First-principles data

Ag1 Ca2 Pd3 [R-3m] by r2SCAN+rVV10 (remark: doubtful: it includes the strain energy of another functional's geometry) -> enthalpy of formation -0.60 eV/atom
c-indium oxide, titanium dopant on an indium site (Ti<sub>In</sub>) (site 1 of 2), 1 in 16 by HSE06 (remark: doubtful: it includes the strain energy of another functional's geometry) -> energy of substitution -3.11 eV
Bi1 Br6 Cs1 Ge1 [P312], (11-20) face, 10.9 Å film by HSE12s -> theoretical E<sub>g</sub>^dir 3.528 eV
Ba3Au [R-3m] by r2SCAN+D4+SOC -> theoretical electronic band gap 0.00 eV
Mo2 Nb1 Se4 Te2, bismuth dopant on a molybdenum site (Bi<sub>Mo</sub>) (next to 6 Se) in a sheet, 1 in 6 by AM05 -> work function φ 5.16 eV
CsRbAuCl [R3m], (11-20) surface, 14.4 Å film by PBEsol -> theoretical E<sub>g</sub>^dir 2.715 eV
F3 Pb1, (001)-oriented film, about 9 Å thick by MVS -> ionisation energy 8.49 eV
Cd4 Hg1 Se5 [R3m] by r2SCAN -> m<sub>e</sub>* 0.05 m_0
Hf2TiNbN4 [I-4m2] by HSE06 -> theoretical electronic band gap 0.00 eV
Cd4 Hg1 S4 Se1 [Cm], (010) face, 8.3 Å film by r2SCAN+rVV10 -> ionisation energy 6.11 eV
Ni2 Pd3 [C2/c], (110) face, 8.2 Å film by SevenNet-l3i5 (machine-learned potential) -> E<sub>surf</sub> 1.56 J m-2
As1 P7 Te6 [Pm] by LDA -> mean density of states in a window of roughly ±0.4 eV centred on E<sub>F</sub> 0.244 states/eV per atom
Pt3Si [Pnma], As substituting for Si, 1 in 8 by SevenNet-0 (machine-learned potential) -> energy of substitution 1.46 eV
Mo1 Rh1 Ta1 Ti1 [F-43m] by HSE06 -> mean density of states in a window of roughly ±0.2 eV centred on E<sub>F</sub> 0.262 states/eV per atom, Fermi-surface average of v<sub>F</sub> 4.871 10⁵ m/s
magnesium silicide [P4/nmm], (100) face, 10.3 Å film by r2SCAN+rVV10 -> work function φ 3.87 eV
bridgmanite (MgSiO3) [Pnma], Pt substituting for Mg, 1 in 8 by WC (remark: doubtful: it includes the strain energy of another functional's geometry) -> energy of substitution 9.06 eV